EuPdP (P63/mmc): theory against experiment

Lattice constant c: calculated: DFT-PBEsol 8.085 Å | expt.: 8.112 Å (Ni2In type)
Lattice constant a: calculated: DFT-PBEsol 4.109 Å | expt.: 4.15 Å (Ni2In type)